Relaxed structures from a DFT study of Cd on Zn's site at the threading mixed (a+c) dislocation in ZnO (P63mc)

They can include metastable forms and reference structures, such as a clean host or a free molecule. Learned potentials proposed many of the starting structures, and made any amorphous part.

The defect in the dipole's cell (CdO336Zn335, charge -2), relaxed in r2SCAN:
672
Lattice="19.4025 -19.5811 2.2742 19.1206 19.5811 -3.3933 0 0 10.4225" pbc="T T T"
O 21.901 9.298 -1.958
O 17.107 12.107 -2.016
O 23.559 12.124 -1.981
O 20.352 12.104 -1.926
O 15.623 15.003 -1.946
Zn 28.367 7.48 -1.754
O 18.909 14.916 -1.818
O 22.143 14.925 -1.811
Zn 13.82 10.282 -1.675
Zn 26.736 10.244 -1.6
O 17.667 17.729 -1.606
O 20.879 17.715 -1.6
Zn 15.467 13.078 -1.473
Zn 26.888 4.739 -1.356
Zn 25.158 7.482 -1.417
Zn 17.023 10.211 -1.432
Zn 23.517 10.258 -1.381
Zn 25.187 13.054 -1.394
Zn 18.692 7.415 -1.315
Zn 21.951 7.453 -1.278
Zn 20.279 10.226 -1.328
Zn 18.716 13.016 -1.299
Zn 21.962 13.038 -1.277
Zn 17.269 15.828 -1.179
Zn 20.514 4.661 -1.108
Zn 23.737 4.678 -1.144
Zn 20.525 15.824 -1.12
Zn 35.758 0.917 -0.97
Zn 32.543 1.285 -0.955
Zn 28.885 2.091 -1.025
Zn 25.749 1.912 -0.91
Zn 19.28 18.621 -0.887
Zn 30.668 -0.543 -0.753
Zn 19.353 1.899 -0.829
Zn 22.554 1.897 -0.839
O 32.905 4.763 -0.657
Zn 24.523 -0.891 -0.529
Zn 27.705 -0.846 -0.545
O 8.454 1.94 -0.518
O 11.652 1.885 -0.539
Zn 34.596 3.754 -0.428
O 7.22 4.705 -0.29
Zn 26.574 -3.669 -0.191
Zn 13.013 0.562 -0.226
O 10.55 4.624 -0.134
O 9.028 7.475 -0.092
O 31.716 -4.387 -0.004
Zn 3.655 0.914 0.033
Zn 6.852 0.93 0.013
Zn 10.031 0.876 -0.004
O 29.883 4.762 0.037
O 10.694 10.316 0.042
Zn 28.387 -6.434 0.126
Zn 29.863 -3.547 0.073
Zn 17.027 -3.749 0.151
Zn 5.589 3.732 0.245
O 12.307 7.385 0.157
O 28.273 7.528 0.212
Zn 8.836 3.715 0.302
O 13.956 4.402 0.342
O 13.873 10.301 0.32
Zn 31.58 3.955 0.434
Zn 7.366 6.541 0.431
O 26.668 10.291 0.368
Zn 31.63 -6.331 0.477
Zn 12.127 3.576 0.505
O 15.474 7.359 0.475
O 15.516 13.116 0.517
O 26.853 4.712 0.61
Zn 10.598 6.47 0.594
Zn 29.945 6.62 0.633
O 25.121 7.487 0.551
O 17.06 10.233 0.557
O 23.486 10.283 0.593
O 25.128 13.11 0.58
Zn 15.578 -6.58 0.698
O 12.352 -4.731 0.655
O 33.849 -1.71 0.692
O 18.72 7.404 0.671
O 21.95 7.445 0.698
O 20.284 10.242 0.652
O 18.728 13.056 0.684
O 21.938 13.08 0.7
O 10.748 -7.497 0.817
O 17.248 4.544 0.768
O 23.742 4.646 0.831
Zn 12.234 9.281 0.782
Zn 28.338 9.377 0.83
O 17.28 15.889 0.81
Zn 33.36 -3.632 0.898
O 28.959 1.976 0.948
O 20.532 4.62 0.877
Zn 13.827 6.325 0.926
Zn 13.812 12.192 0.945
O 20.503 15.882 0.862
Zn 14.007 -9.361 0.957
O 35.766 1.009 1.014
O 32.569 1.367 1.017
Zn 14.052 -3.908 1.056
O 22.581 1.844 1.144
O 25.785 1.856 1.072
Zn 26.776 6.6 1.095
Zn 15.402 9.263 1.062
Zn 25.124 9.351 1.14
O 19.243 18.687 1.092
O 7.596 -7.475 1.2
Zn 12.428 -6.594 1.237
O 9.3 -4.697 1.223
O 30.618 -0.556 1.202
O 16.162 1.709 1.174
O 19.373 1.825 1.157
Zn 28.493 3.849 1.172
Zn 17.075 6.467 1.246
Zn 18.655 9.295 1.247
Zn 17.07 12.103 1.206
Zn 15.578 14.95 1.245
Zn 15.579 3.62 1.348
Zn 23.579 6.538 1.327
Zn 21.908 9.323 1.277
Zn 20.336 12.101 1.304
Zn 23.566 12.128 1.257
Zn 10.822 -9.35 1.417
O 27.708 -0.918 1.427
Zn 35.512 -0.917 1.414
Zn 20.344 6.521 1.372
Zn 18.88 14.886 1.403
Zn 22.123 14.904 1.421
O 6.204 -4.642 1.48
O 11.322 -1.957 1.519
O 14.912 -1.399 1.546
O 21.337 -0.966 1.487
O 24.544 -0.956 1.451
Zn 18.897 3.722 1.547
Zn 25.366 3.742 1.477
O 34.528 3.882 1.528
O 18.116 -1.028 1.553
Zn 32.501 -0.628 1.578
Zn 22.158 3.733 1.576
Zn 17.642 17.664 1.623
Zn 20.851 17.676 1.629
Zn 9.255 -6.582 1.718
O 8.164 -1.831 1.662
O 12.966 0.58 1.73
Zn 10.951 -3.847 1.776
O 23.344 -3.753 1.771
O 26.604 -3.746 1.796
O 4.965 -1.838 1.757
Zn 27.447 1.008 1.775
Zn 30.69 1.497 1.79
Zn 34.231 1.963 1.816
O 20.129 -3.764 1.859
Zn 17.82 0.901 1.919
Zn 20.993 0.942 1.889
Zn 24.207 0.951 1.85
O 20.141 -14.888 2.046
O 23.358 -14.883 1.962
O 21.901 -6.55 2.032
O 25.145 -6.539 1.996
O 10.047 0.947 1.969
O 3.676 0.958 2.014
O 6.879 0.979 1.992
O 21.9 -12.116 2.12
O 25.146 -12.097 2.082
O 23.567 -9.327 2.1
O 26.83 -9.302 2.134
O 28.417 -6.484 2.114
O 16.963 -3.889 2.112
Zn 7.826 -3.72 2.098
O 29.934 -3.639 2.066
Zn 14.851 0.622 2.097
O 20.339 -9.345 2.219
O 18.691 -6.598 2.234
Zn 4.633 -3.725 2.238
Zn 22.959 -1.852 2.198
Zn 26.16 -1.84 2.185
Zn 29.39 -1.703 2.163
O 5.611 3.777 2.23
O 16.981 -14.831 2.261
O 18.691 -12.096 2.303
Zn 19.762 -1.861 2.268
Zn 13.039 -1.452 2.337
Zn 9.822 -0.975 2.347
O 31.384 3.677 2.287
O 8.876 3.777 2.292
Zn 19.853 -18.694 2.351
Zn 16.581 -1.978 2.37
Zn 6.586 -0.923 2.433
O 7.384 6.576 2.413
O 17.112 -9.336 2.5
O 31.68 -6.332 2.486
Zn 21.763 -4.647 2.521
Zn 24.977 -4.63 2.48
Zn 3.365 -0.939 2.483
O 12.207 3.671 2.51
Zn 21.77 -15.879 2.552
O 15.482 -12.083 2.644
Zn 28.255 -4.56 2.585
Zn 33.056 4.642 2.601
O 10.637 6.503 2.582
O 29.859 6.528 2.601
Zn 18.587 -15.898 2.681
Zn 23.538 -13.057 2.682
Zn 25.203 -10.234 2.731
Zn 23.538 -7.443 2.674
Zn 26.779 -7.405 2.705
O 15.488 -6.552 2.662
Zn 18.629 -4.697 2.71
Zn 11.731 1.741 2.678
Zn 2.078 1.853 2.74
Zn 5.284 1.882 2.707
Zn 8.492 1.874 2.714
Zn 20.326 -13.076 2.788
Zn 21.983 -10.266 2.78
Zn 28.441 -10.226 2.825
Zn 20.351 -7.473 2.801
O 12.276 9.282 2.779
O 28.267 9.318 2.797
O 13.919 -9.312 2.923
Zn 30.025 -7.358 2.9
O 13.849 -3.669 2.914
O 33.414 -3.567 2.907
Zn 7.239 4.675 2.935
O 13.881 6.321 2.929
O 13.877 12.184 2.94
Zn 17.152 -13.044 3.045
Zn 18.781 -10.258 2.978
O 12.313 -12.054 3.125
Zn 17.165 -7.473 3.103
Zn 31.599 -4.407 3.056
O 28.36 3.709 3.14
Zn 10.536 4.582 3.077
O 26.702 6.524 3.064
Zn 9.007 7.471 3.126
O 15.448 9.241 3.057
O 25.085 9.316 3.109
O 12.334 -6.509 3.205
Zn 15.504 -4.663 3.208
O 17.113 6.426 3.236
O 18.678 9.276 3.231
O 17.106 12.108 3.198
O 23.559 12.125 3.23
O 15.622 14.995 3.247
Zn 15.593 -10.252 3.331
Zn 30.054 4.697 3.284
O 23.54 6.484 3.301
O 21.901 9.299 3.253
Zn 10.652 10.322 3.258
O 20.352 12.105 3.285
O 10.735 -9.284 3.384
O 35.471 -0.852 3.39
O 15.645 3.538 3.354
O 20.343 6.477 3.353
Zn 12.245 7.376 3.365
O 18.904 14.918 3.39
O 22.141 14.926 3.4
Zn 13.99 -13.003 3.49
O 32.421 -0.587 3.542
O 18.906 3.654 3.537
O 25.289 3.659 3.451
Zn 13.844 4.402 3.523
Zn 28.368 7.481 3.457
Zn 13.821 10.283 3.539
Zn 14.006 -7.471 3.571
O 22.123 3.662 3.557
Zn 26.736 10.245 3.611
O 17.658 17.728 3.607
O 20.875 17.716 3.61
O 9.167 -6.508 3.686
O 10.807 -3.712 3.739
Zn 15.414 7.35 3.687
Zn 15.463 13.075 3.746
Zn 12.411 -10.22 3.786
O 24.135 0.867 3.832
O 27.349 0.918 3.762
O 30.607 1.353 3.76
O 34.227 2.088 3.79
Zn 25.157 7.484 3.794
Zn 17.022 10.211 3.779
Zn 23.516 10.259 3.83
Zn 25.187 13.055 3.817
Zn 12.518 -4.676 3.905
Zn 33.821 -1.846 3.879
O 17.778 0.827 3.896
O 20.944 0.864 3.869
Zn 26.885 4.742 3.855
Zn 18.691 7.415 3.896
Zn 21.95 7.454 3.932
Zn 20.278 10.227 3.883
Zn 18.716 13.018 3.911
Zn 21.962 13.039 3.934
Zn 17.209 4.599 3.978
Zn 17.264 15.825 4.037
Zn 10.845 -7.453 4.064
O 7.736 -3.639 4.07
O 29.29 -1.834 4.143
O 14.772 0.568 4.056
Zn 20.512 4.662 4.103
Zn 23.734 4.68 4.067
Zn 20.522 15.825 4.089
O 4.579 -3.662 4.215
O 19.706 -1.938 4.245
O 22.904 -1.924 4.176
O 26.107 -1.916 4.164
Zn 35.748 0.905 4.239
Zn 28.877 2.096 4.183
O 19.865 -18.637 4.333
O 16.581 -2.107 4.346
O 12.952 -1.321 4.299
O 9.73 -0.885 4.333
Zn 32.541 1.288 4.256
Zn 25.74 1.919 4.298
Zn 19.274 18.62 4.324
Zn 7.636 -7.461 4.445
O 6.514 -0.849 4.414
Zn 16.148 1.851 4.385
Zn 19.35 1.9 4.382
Zn 22.549 1.899 4.372
O 21.777 -15.833 4.532
Zn 9.332 -4.724 4.471
O 21.695 -4.696 4.495
O 24.934 -4.674 4.461
O 3.314 -0.875 4.462
Zn 30.658 -0.524 4.473
O 28.242 -4.609 4.572
O 32.906 4.762 4.556
O 18.573 -15.832 4.656
O 23.537 -13.023 4.66
O 25.201 -10.219 4.711
O 23.507 -7.455 4.65
O 26.784 -7.415 4.693
O 18.527 -4.762 4.677
Zn 6.198 -4.661 4.721
Zn 21.315 -0.893 4.715
Zn 24.509 -0.889 4.681
Zn 27.667 -0.824 4.663
O 2.03 1.909 4.718
O 5.239 1.935 4.686
O 8.453 1.938 4.693
O 11.651 1.883 4.672
O 20.304 -13.038 4.761
O 21.954 -10.251 4.753
O 28.465 -10.216 4.814
O 20.285 -7.489 4.769
Zn 11.245 -2.077 4.761
Zn 14.884 -1.309 4.776
Zn 18.1 -0.914 4.776
Zn 34.596 3.751 4.784
O 18.726 -10.25 4.946
O 30.069 -7.366 4.898
Zn 8.127 -1.88 4.893
O 7.218 4.701 4.921
O 17.101 -13.001 5.01
Zn 23.318 -3.686 4.997
Zn 26.552 -3.669 5.018
Zn 4.935 -1.874 4.987
Zn 13.012 0.561 4.986
Zn 18.289 -17.734 5.102
O 17.067 -7.511 5.069
O 31.687 -4.396 5.11
Zn 20.128 -3.681 5.092
Zn 29.823 -3.533 5.137
O 10.549 4.621 5.077
O 9.023 7.465 5.118
Zn 23.398 -14.915 5.196
Zn 25.129 -6.485 5.225
O 15.34 -4.771 5.163
Zn 3.652 0.913 5.245
Zn 6.851 0.929 5.224
Zn 10.03 0.875 5.207
O 29.884 4.765 5.248
Zn 20.204 -14.93 5.286
Zn 25.157 -12.098 5.313
O 15.51 -10.273 5.297
Zn 23.58 -9.299 5.334
Zn 21.91 -6.494 5.268
O 10.681 10.288 5.253
Zn 21.94 -12.12 5.359
Zn 26.817 -9.278 5.359
Zn 28.377 -6.428 5.352
Zn 17.025 -3.749 5.362
O 12.307 7.377 5.368
O 28.273 7.529 5.423
Zn 17.078 -14.894 5.507
O 13.893 -13.047 5.454
Zn 18.763 -12.113 5.547
Zn 20.38 -9.321 5.46
O 13.896 -7.521 5.534
Zn 18.73 -6.541 5.479
Zn 5.587 3.73 5.457
Zn 8.835 3.713 5.513
O 13.88 10.281 5.534
Zn 31.626 -6.353 5.635
Zn 31.579 3.952 5.644
O 13.956 4.399 5.553
Zn 7.362 6.535 5.643
O 26.668 10.291 5.579
Zn 17.183 -9.346 5.744
Zn 12.126 3.574 5.716
O 15.476 7.351 5.686
O 15.514 13.111 5.737
O 12.321 -10.27 5.751
O 26.852 4.715 5.821
Zn 10.597 6.467 5.805
Zn 29.946 6.621 5.844
O 25.121 7.487 5.762
O 17.062 10.228 5.767
O 23.487 10.282 5.804
O 25.129 13.11 5.791
Zn 15.578 -12.135 5.889
Zn 15.577 -6.578 5.908
O 12.354 -4.729 5.867
O 33.832 -1.698 5.876
O 18.721 7.402 5.882
O 21.95 7.445 5.909
O 20.285 10.241 5.862
O 18.732 13.052 5.894
O 21.94 13.079 5.911
O 10.749 -7.496 6.028
O 17.248 4.541 5.979
O 23.739 4.648 6.042
Zn 12.233 9.274 5.991
Zn 28.339 9.378 6.041
O 17.311 15.887 6.023
Zn 33.38 -3.624 6.074
O 20.53 4.619 6.088
Zn 13.827 6.322 6.137
O 20.515 15.882 6.072
Zn 14.008 -9.36 6.168
O 35.763 1.006 6.222
O 32.569 1.369 6.228
O 28.954 1.981 6.156
Zn 13.811 12.173 6.166
Zn 14.052 -3.902 6.269
O 25.774 1.865 6.282
Zn 26.777 6.602 6.306
Zn 15.408 9.252 6.275
O 19.255 18.69 6.302
Zn 12.421 -12.116 6.371
O 7.596 -7.474 6.411
Zn 12.428 -6.592 6.447
O 9.299 -4.697 6.434
O 30.61 -0.54 6.426
O 16.161 1.708 6.386
O 19.37 1.825 6.368
O 22.575 1.846 6.355
Zn 28.494 3.855 6.382
Zn 25.125 9.352 6.351
Zn 17.074 12.098 6.415
Zn 17.077 6.463 6.458
Zn 23.579 6.539 6.538
Zn 18.658 9.293 6.459
Zn 21.909 9.323 6.489
Zn 20.339 12.098 6.516
Zn 23.568 12.127 6.469
Zn 15.612 14.944 6.474
Zn 10.823 -9.349 6.628
O 27.663 -0.886 6.632
Zn 35.496 -0.921 6.622
Zn 15.579 3.618 6.56
Zn 20.344 6.52 6.584
Zn 18.899 14.88 6.618
Zn 22.131 14.902 6.633
O 6.203 -4.641 6.691
O 11.321 -1.956 6.73
O 21.328 -0.965 6.698
O 24.525 -0.951 6.66
Zn 25.363 3.748 6.691
O 34.528 3.881 6.741
O 14.908 -1.403 6.756
O 18.111 -1.029 6.765
Zn 32.496 -0.626 6.794
Zn 18.896 3.721 6.759
Zn 22.156 3.734 6.788
Zn 17.656 17.665 6.83
Zn 20.858 17.676 6.84
Zn 9.255 -6.582 6.929
O 8.162 -1.83 6.873
O 12.964 0.58 6.942
Zn 10.95 -3.847 6.987
O 23.325 -3.752 6.981
O 26.554 -3.739 7.007
O 4.963 -1.837 6.968
Zn 27.436 1.034 6.996
Zn 30.688 1.507 7.002
Zn 34.231 1.961 7.028
O 18.235 -17.667 7.077
O 20.12 -3.764 7.07
O 29.736 -3.569 7.096
Zn 17.818 0.901 7.131
Zn 20.989 0.943 7.101
Zn 24.201 0.955 7.063
O 23.356 -14.885 7.173
O 21.897 -6.552 7.244
O 25.137 -6.541 7.207
O 10.046 0.948 7.18
O 3.675 0.958 7.226
O 6.878 0.979 7.204
O 20.138 -14.892 7.258
O 21.898 -12.118 7.332
O 25.144 -12.1 7.293
O 23.564 -9.331 7.311
O 26.827 -9.306 7.345
O 28.41 -6.475 7.343
O 16.959 -3.89 7.323
Zn 7.825 -3.719 7.309
Zn 14.85 0.621 7.308
O 20.338 -9.347 7.43
O 18.689 -6.599 7.446
Zn 4.631 -3.725 7.448
Zn 22.947 -1.852 7.411
Zn 26.137 -1.834 7.4
Zn 29.332 -1.664 7.355
O 5.61 3.778 7.441
O 16.98 -14.833 7.472
O 18.69 -12.097 7.514
Zn 19.756 -1.862 7.48
Zn 13.036 -1.451 7.55
O 31.381 3.674 7.497
O 8.876 3.778 7.504
Zn 19.848 -18.696 7.562
O 31.679 -6.463 7.622
Zn 16.577 -1.979 7.582
Zn 9.821 -0.974 7.559
Zn 6.584 -0.923 7.644
O 7.385 6.578 7.626
O 17.112 -9.338 7.712
Zn 21.75 -4.65 7.734
Zn 24.947 -4.636 7.695
Zn 3.362 -0.939 7.694
O 12.207 3.671 7.721
Zn 21.768 -15.881 7.764
Zn 28.194 -4.548 7.803
Zn 33.054 4.639 7.811
O 10.636 6.503 7.793
O 29.858 6.526 7.812
Zn 18.584 -15.903 7.891
Zn 23.536 -13.059 7.894
O 15.483 -12.084 7.856
Zn 25.199 -10.237 7.942
Zn 23.532 -7.447 7.885
Zn 26.771 -7.41 7.913
O 15.488 -6.553 7.873
Zn 18.624 -4.699 7.923
Zn 11.73 1.742 7.89
Zn 5.282 1.882 7.919
Zn 8.491 1.874 7.925
Zn 20.324 -13.079 7.999
Zn 21.981 -10.269 7.991
Zn 28.429 -10.241 8.04
Zn 20.348 -7.476 8.012
Zn 2.076 1.853 7.952
O 12.276 9.281 7.989
O 28.266 9.317 8.008
O 13.919 -9.312 8.134
Zn 30.014 -7.39 8.11
O 13.848 -3.67 8.128
O 33.55 -3.508 8.089
Zn 7.239 4.676 8.147
O 13.881 6.321 8.141
Zn 18.78 -10.26 8.19
Cd 31.496 -4.317 8.186
O 13.863 12.191 8.17
Zn 17.152 -13.046 8.256
O 12.314 -12.053 8.336
Zn 17.163 -7.475 8.314
Zn 10.536 4.583 8.289
O 26.703 6.521 8.275
Zn 9.008 7.473 8.339
O 15.448 9.242 8.271
O 25.085 9.315 8.32
O 12.334 -6.509 8.416
Zn 15.502 -4.665 8.42
O 28.36 3.702 8.352
O 17.113 6.425 8.448
O 18.679 9.275 8.443
Zn 15.593 -10.253 8.543
Zn 30.053 4.696 8.496
O 23.541 6.481 8.513
Zn 10.657 10.328 8.468
O 10.736 -9.284 8.595
O 35.498 -0.834 8.599
O 15.645 3.538 8.566
O 20.344 6.476 8.564
Zn 12.245 7.376 8.577
Zn 13.991 -13.004 8.702
O 18.907 3.653 8.749
O 25.292 3.654 8.665
Zn 13.844 4.402 8.735
Zn 14.006 -7.471 8.782
O 32.441 -0.596 8.757
O 22.126 3.661 8.769
O 9.168 -6.508 8.897
O 10.807 -3.711 8.95
Zn 15.414 7.35 8.899
Zn 12.411 -10.22 8.997
O 24.142 0.865 9.045
O 27.362 0.905 8.985
O 30.612 1.341 8.972
O 34.228 2.09 9.003
Zn 12.517 -4.677 9.116
Zn 33.864 -1.829 9.116
O 17.78 0.826 9.108
O 20.948 0.863 9.081
Zn 17.209 4.598 9.189
Zn 10.845 -7.453 9.275
O 7.738 -3.639 9.281
O 14.774 0.567 9.267
O 4.583 -3.661 9.426
O 22.914 -1.923 9.391
O 26.126 -1.915 9.381
O 29.327 -1.883 9.362
O 19.863 -18.638 9.544
O 19.711 -1.938 9.458
O 12.953 -1.32 9.511
O 9.732 -0.884 9.545
O 16.583 -2.106 9.558
O 6.517 -0.848 9.625
Zn 16.149 1.85 9.596
O 21.777 -15.833 9.743
Zn 7.637 -7.461 9.657
Zn 9.333 -4.724 9.682
O 21.702 -4.694 9.709
O 24.951 -4.67 9.679
O 3.319 -0.874 9.673
O 28.298 -4.59 9.808
O 18.572 -15.833 9.866
O 23.537 -13.022 9.872
O 25.203 -10.217 9.923
O 23.51 -7.453 9.862
O 26.789 -7.412 9.9
O 18.531 -4.761 9.889
Zn 6.201 -4.662 9.932
Zn 21.321 -0.894 9.927
O 2.034 1.911 9.929
O 5.241 1.937 9.898
O 20.304 -13.038 9.973
O 21.955 -10.25 9.965
O 28.467 -10.211 10.029
O 20.287 -7.489 9.981
Zn 11.245 -2.077 9.973
Zn 14.885 -1.31 9.989
Zn 18.103 -0.915 9.988
O 30.092 -7.355 10.117
Zn 8.129 -1.88 10.104
O 17.101 -13.001 10.221
O 18.726 -10.25 10.158
Zn 23.328 -3.686 10.211
Zn 4.939 -1.874 10.199
Zn 18.285 -17.736 10.31
O 17.069 -7.512 10.281
Zn 20.132 -3.681 10.304
Zn 23.397 -14.914 10.407
Zn 25.133 -6.485 10.439
O 15.342 -4.773 10.375
Zn 20.203 -14.931 10.497
Zn 25.158 -12.096 10.524
O 15.51 -10.274 10.508
Zn 23.58 -9.298 10.546
Zn 21.912 -6.494 10.48
Zn 21.94 -12.12 10.57
Zn 26.818 -9.275 10.572
Zn 17.078 -14.895 10.718
O 13.893 -13.048 10.666
Zn 20.38 -9.32 10.672
O 13.897 -7.522 10.746
Zn 18.731 -6.541 10.69
Zn 18.763 -12.113 10.758
O 12.32 -10.271 10.962
Zn 17.183 -9.346 10.956
Zn 15.577 -12.136 11.101
Zn 12.42 -12.117 11.582
O 18.244 -17.66 12.286
